Calculated properties

[PBE] delta-TiH2(111), 12.8 Å film: average DOS within approximately ±0.2 eV of the Fermi level = 0.717 states/eV per atom
[PBE] cubic NiAsSe(001) in P2_13, cubic, 8.8 Å film: average DOS within approximately ±0.2 eV of the Fermi level = 0.477 states/eV per atom